{"compound": "amorphous SiO2 with a methylated surface, used as a model of SiOCH, having 2.8 Si-CH3 and 1.4 OH per square nanometer", "system": "reaction O-H* + Ru(EtCp)2 → O-Ru(EtCp)* + EtCpH (Ru(EtCp)2 = bis(ethylcyclopentadienyl)ruthenium) at a full inhibitor layer of 1,3-dimethylimidazol-2-ylidene (bound by IMe + H* → C5H9N2*; 0.7 per nm²), in-plane cell area 1.45 nm², pressure of the gas 10 Pa", "method": "transition-state theory on rev-vdW-DF2//r2SCAN+rVV10", "remark": "not checked against measurements; one patch of a glass that a learned potential made; the slab may have a lower form; with estimated vibrations", "Arrhenius activation energy of the reaction from the adsorbed state (250 °C) [eV]": 2.15, "log10 of the rate constant of the reaction from the adsorbed state in s⁻¹ (250 °C)": -7.5, "log10 of the reverse rate constant in s⁻¹ (250 °C)": 6.4, "Arrhenius activation energy of desorption of the gaseous product (250 °C) [eV]": 1.36, "log10 of the rate constant of desorption of the gaseous product in s⁻¹ (250 °C)": 6.1, "log10 of the reaction probability per collision (250 °C)": -19.2}
{"compound": "amorphous Si3N4 with 4.3 NH2 and 4.3 NH per 100 Å² of surface", "system": "reaction N-H* + Ru(EtCp)(NC4H4) → N-Ru(EtCp)* + pyrrole (Ru(EtCp)(NC4H4) = (ethylcyclopentadienyl)(pyrrolyl)ruthenium) at a full inhibitor layer of acetic acid (bound by AcOH + NH2* → C2H3O2* + NH3; 4.3 per nm²), less one molecule per cell,, in-plane cell area 1.16 nm², pressure of the gas 10 Pa", "method": "transition-state theory on ωB97M-V//r2SCAN+rVV10", "remark": "not checked against measurements; its edge-sharing tetrahedra may be unusually reactive; one patch of a glass that a learned potential made; the slab has a lower form; with estimated vibrations", "Arrhenius activation energy of the reaction from the adsorbed state (250 °C) [eV]": 2.22, "log10 of the rate constant of the reaction from the adsorbed state in s⁻¹ (250 °C)": -9.1, "log10 of the reverse rate constant in s⁻¹ (250 °C)": 11.9, "Arrhenius activation energy of desorption of the gaseous product (250 °C) [eV]": 1.07, "log10 of the rate constant of desorption of the gaseous product in s⁻¹ (250 °C)": 8.3, "log10 of the reaction probability per collision (250 °C)": -20.1}
{"compound": "amorphous Al2O3 surface bearing 7.2 OH groups per nm²", "system": "reaction [C8H17S]* + Mo(CO)6 → [C8H17S]Mo(CO)5* + CO at a full inhibitor layer of 1-octanethiol (bound by OctSH + OH* → C8H17S* + H2O; 4.5 per nm²), less one molecule per cell,, in-plane cell area 1.11 nm², pressure of the gas 10 Pa", "method": "transition-state theory on HSE06-D3(BJ)//r2SCAN+rVV10", "remark": "not checked against measurements; an unconfirmed saddle; one patch of a glass that a learned potential made; the slab has a lower form; with estimated vibrations", "Arrhenius activation energy of the reaction from the adsorbed state (250 °C) [eV]": 2.74, "log10 of the rate constant of the reaction from the adsorbed state in s⁻¹ (250 °C)": -14.2, "log10 of the reverse rate constant in s⁻¹ (250 °C)": -1.8, "log10 of the reaction probability per collision (250 °C)": -26.8}
{"compound": "clean Ru(0001)", "system": "reaction Ru(EtCp)2 → C14H17Ru* + H* (by C-H scission; Ru(EtCp)2 = bis(ethylcyclopentadienyl)ruthenium) at a full inhibitor layer of 1,2,4-triazole (bound by triazole → C2H3N3*; 3.8 per nm²), less one molecule per cell,, in-plane cell area 1.57 nm², pressure of the gas 10 Pa", "method": "transition-state theory on r2SCAN+rVV10", "remark": "not checked against measurements; with estimated vibrations", "Arrhenius activation energy of the reaction from the adsorbed state (250 °C) [eV]": 0.08, "log10 of the prefactor of the reaction from the adsorbed state in s⁻¹ (250 °C)": 12.8, "log10 of the rate constant of the reaction from the adsorbed state in s⁻¹ (250 °C)": 12.0, "log10 of the reverse rate constant in s⁻¹ (250 °C)": 5.9, "log10 of the reaction probability per collision (250 °C)": 0.0}
{"compound": "(-111) facet of monoclinic HfO2 bearing 2.3 terminal and 2.3 bridging hydroxyl (OH) groups per square nanometer", "system": "reaction O-H* + SiMe3(NMe2) → O-SiMe3* + HNMe2 (SiMe3(NMe2) = (dimethylamino)trimethylsilane), in-plane cell area 1.31 nm², pressure of the gas 10 Pa", "method": "transition-state theory on r2SCAN+rVV10", "remark": "this method missed its lab check on sticking probabilities; the adsorbed and transition states count from slightly different forms of the surface; the reference surface relaxed to a lower form", "Arrhenius activation energy of the reaction from the adsorbed state (250 °C) [eV]": 0.83, "log10 of the prefactor of the reaction from the adsorbed state in s⁻¹ (250 °C)": 12.7, "log10 of the rate constant of the reaction from the adsorbed state in s⁻¹ (250 °C)": 4.7}
{"compound": "clean W(110)", "system": "reaction [C6H5N]H* + Hf(OiPr)4 → [C6H5N]Hf(OiPr)3* + iPrOH (Hf(OiPr)4 = tetraisopropoxohafnium) at a full inhibitor layer of aniline (bound by aniline → C6H6N* + ½ H2; 2.0 per nm²), in-plane cell area 1.48 nm², pressure of the gas 10 Pa", "method": "transition-state theory on r2SCAN+rVV10", "remark": "not checked against measurements; with estimated vibrations", "Arrhenius activation energy of the reaction from the adsorbed state (250 °C) [eV]": 0.66, "log10 of the prefactor of the reaction from the adsorbed state in s⁻¹ (250 °C)": 13.1, "log10 of the rate constant of the reaction from the adsorbed state in s⁻¹ (250 °C)": 6.8, "log10 of the reverse rate constant in s⁻¹ (250 °C)": 11.7, "log10 of the reaction probability per collision (250 °C)": 0.0}